First-principles data

We ran r2SCAN ΔSCF on r2SCAN+rVV10 geometries on a C atom (in C6H18N3Si; bonded to 3 H and N; C-N 1.45 Å) of reacted SiH(NMe2)3 (split into C6H18N3Si (on Ru) and H (on Ru)) on bare Ru(0001) (coverage 0.99 per nm²) (remark: not checked against measurements; other products may be lower; the hole is probably overscreened in this small cell) and found that its C 1s CLS (ref.: C bonded to 3 H and N in SiH(NMe2)3 gas, WF of adsorbate-free surface added) is -0.55 eV.

When a C atom (in C4H10Ga; bonded to 3 H and C; 2.2 Å above the adsorbate-free surface's top heavy atom) of the adsorbed product of the step GaEt3 → GaEt2* + Et* on bare monoclinic HfO2(-111) (coverage 0.76 per nm²) is calculated with HSE06 ΔSCF on r2SCAN+rVV10 geometries (remark: not checked against measurements; the product may have lower forms), the C 1s core-level shift with respect to C bound to 3 H and one C in gas-phase triethylgallium is -0.65 eV.

We ran r2SCAN ΔSCF on r2SCAN+rVV10 geometries on a C atom (in C2F3O2; bonded to 2 O and C) of the adsorbed product of the step OH* + CF3COOH → O2CCF3* + H2O on hydroxylated bixbyite In2O3(111), with 3.4 bridging OH per nm² (coverage 0.56 per nm²) (remark: not checked against measurements; the product may have lower forms; less sure, as electrons probably drifted into a level that the hole pulls down) and found that its C 1s core-level shift (CLS) from the line of C with bonds to 2 O and to C in gas-phase CF₃COOH is -3.03 eV and its final-state contribution to the C 1s core-level shift relative to C bonded to 2 O and C in gas-phase CF₃COOH is -2.06 eV.

We ran PBEsol ΔSCF on r2SCAN+rVV10 geometries on a C atom (bonded to N and 2 C; one of 2 alike) of intact adsorbed benzotriazole on bare (1̄11) surface of monoclinic ZrO₂ (at a coverage of 0.75/nm²) (remark: not checked against measurements) and found that its core-level C 1s binding-energy shift (relative to C bonded to N and 2 C in gaseous benzotriazole, a mean over 2 such atoms) is 0.21 eV.

We ran HSE06 ΔSCF on r2SCAN+rVV10 geometries on a C atom (bonded to 3 H and C; one of 2 alike) of intact adsorbed Ru(EtCp)2 on clean, dimerized Si₀.₅Ge₀.₅(100) with p(2x2) dimer buckling (at a coverage of 0.82/nm²) (remark: not checked against measurements; one random arrangement of the alloy; partly dissociated, with a bond stretched by over 18%) and found that its core-level C 1s binding-energy shift (relative to C bonded to 3 H and C in gaseous Ru(EtCp)2) is -0.34 eV.

We ran PBEsol ΔSCF on r2SCAN+rVV10 geometries on a C atom (in a molecule with no bond to the surface; bonded to 3 H and Si) of intact adsorbed SiHMe(OEt)2 on α-cristobalite SiO₂ (101) with silanol number α_OH = 4.9 nm⁻² (single silanols) (at a coverage of 0.61/nm²) (remark: not checked against measurements) and found that its core-level C 1s binding-energy shift (relative to C bonded to 3 H and Si in gaseous SiHMe(OEt)2) is 0.13 eV.

When a C atom (in C2H6Al; bonded to 3 H and Al) of the adsorbed product of the step AlMe3 → AlMe2* + Me* on clean Cu(110) (at a coverage of 0.93/nm²) is calculated with PBEsol ΔSCF on r2SCAN+rVV10 geometries (remark: not checked against measurements; the product may have lower forms), the ΔBE(C 1s) vs. C bonded to 3 H and Al in AlMe3(g) (adsorbate-free surface work function added) is -1.56 eV.

When a C atom (bonded to 1 N at 1.58 Å and 3 Si at 1.90 to 2.04 Å; bonded to the added N; 1.3 Å into the 4H-SiC from the interface at the Si face (0001) of 4H-SiC) at a Si dangling bond (backed by three C) with N in place of the Si (charge 0; 1.1 Å into the 4H-SiC from the interface at the Si face (0001) of 4H-SiC) in a stack of 4H-SiC slab with SiO₂-covered polar surfaces is calculated with PBEsol ΔSCF on HSE06 geometries (remark: atoms' shifts narrowly missed their lab check; one small model of the interface), the C 1s BE shift (reference: mean peak position inside defect-free 4H-SiC) is 1.43 eV, the initial-state term of the C 1s XPS chemical shift, measured from the mean peak position within the 4H-SiC of the defect-free model is 1.52 eV and the final-state shift ΔE_final(C 1s) vs. the mean line inside defect-free 4H-SiC is -0.09 eV.

When a C atom (in C5H7O2; bonded to H and 2 C) of reacted acetylacetone (enol) (split into C5H7O2 (on Y) and H (on O)) on clean bixbyite Y₂O₃(111) surface (at a coverage of 0.52/nm²) is calculated with HSE06 ΔSCF on r2SCAN+rVV10 geometries (remark: not checked against measurements; other products may be lower), the chemical shift ΔE_b of the C 1s photoelectron line, taking C attached to H and 2 other C in gaseous acetylacetone as zero is -0.76 eV.

When a C atom (bonded to H, 2 C and Ru, and to Cu of the surface; one of 2 alike) of intact adsorbed Ru(EtCp)2 on clean Cu₂O(111) (at a coverage of 0.81/nm²) is calculated with HSE06 ΔSCF on r2SCAN+rVV10 geometries (remark: not checked against measurements; another termination may be more stable; the surface is metastable, as it has a lower form), the core-level C 1s binding-energy shift (relative to C bonded to H, 2 C and Ru in gaseous Ru(EtCp)2, a mean over 2 such atoms) is 0.43 eV.

We ran HSE06 ΔSCF on r2SCAN+rVV10 geometries on a C atom (in C12H9Co2O6; bonded to O and Co; C-O 1.14 Å, C-Co 1.77 Å; one of 3 alike) of reacted dicobalt hexacarbonyl tert-butylacetylene (split into C12H9Co2O6 (on N and Si) and H (on N)) on clean β-Si₃N₄(0001) surface (at a coverage of 0.67/nm²) (remark: not checked against measurements; the surface is metastable, as it has a lower form; other products may be lower; less sure, as electrons probably drifted into a level that the hole pulls down) and found that its core-level C 1s binding-energy shift (relative to C bonded to O and Co in gaseous CCTBA, a mean over 6 such atoms) is -1.04 eV.

When a C atom (in C6H18HfN3; bonded to 3 H and N; one of 6 alike) of reacted Hf(NMe2)4 (split into C6H18HfN3 (on O and Ti) and C2H6N (on Ti)) on bare rutile TiO2(110) (coverage 0.87 per nm²) is calculated with HSE06 ΔSCF on r2SCAN+rVV10 geometries (remark: not checked against measurements; other products may be lower), the C 1s core-level shift (CLS) vs. C bonded to 3 H and N in gas-phase TDMAH, averaged over 8 such atoms is 0.18 eV.

We ran RPBE ΔSCF on r2SCAN+rVV10 geometries on a C atom (bonded to H and 2 C, and to 2 W of the surface; C-C 1.44 to 1.46 Å, C-surface W 2.54 to 2.62 Å) of intact adsorbed benzotriazole on clean W(110) (at a coverage of 0.88/nm²) (remark: not checked against measurements) and found that its core-level C 1s binding-energy shift (relative to C bonded to H and 2 C in gaseous benzotriazole, 1.38 and 1.41 Å from its heavy neighbours, after adding the adsorbate-free surface's work function) is -1.23 eV.

When a C atom (in C4H10Ga; bonded to 3 H and C; 2.4 Å above the adsorbate-free surface's top heavy atom) of reacted GaEt3 (split into C4H10Ga (on O) and C2H5 (on Ga)) on clean β-Ga₂O₃(010) surface (at a coverage of 0.73/nm²) is calculated with PBEsol ΔSCF on r2SCAN+rVV10 geometries (remark: not checked against measurements; the surface is metastable, as it has a lower form; other products may be lower), the C 1s core-level shift with respect to C bound to 3 H and one C in gas-phase triethylgallium is -0.26 eV.

We ran HSE06 ΔSCF on r2SCAN+rVV10 geometries on a C atom (in C2H5S; bonded to 2 H, C and S) of reacted EtSH (split into C2H5S (on C) and H (on C)) on clean, symmetrically dimerized (2×1) diamond(100) surface (at a coverage of 0.99/nm²) (remark: not checked against measurements; other products may be lower) and found that its C 1s chemical shift relative to C bonded to 2 H, C and S in gas-phase ethyl mercaptan is -1.00 eV.

We ran r2SCAN ΔSCF on r2SCAN+rVV10 geometries on a C atom (in C7H10Ru; bonded to H, 2 C and Ru; one of 4 alike) of the adsorbed product of the step Si-H* + Ru(EtCp)(dmpd) → Si-Ru(EtCp)* + Hdmpd (dmpd = 2,4-dimethylpentadienyl) on Si(100)-(2×1), with one H on each dimer atom (coverage 0.85 per nm²) (remark: not checked against measurements; the product may have lower forms) and found that its core-level C 1s binding-energy shift (relative to C bonded to H, 2 C and Ru in gaseous Ru(EtCp)(dmpd), C-C 1.43 Å, C-Ru 2.22 Å) is -0.08 eV, its initial-state part of the C 1s shift (relative to C bonded to H, 2 C and Ru in gaseous Ru(EtCp)(dmpd), C-C 1.43 Å, C-Ru 2.22 Å) is 1.34 eV and its final-state (screening) part of the C 1s shift (relative to C bonded to H, 2 C and Ru in gaseous Ru(EtCp)(dmpd), C-C 1.43 Å, C-Ru 2.22 Å) is -1.42 eV.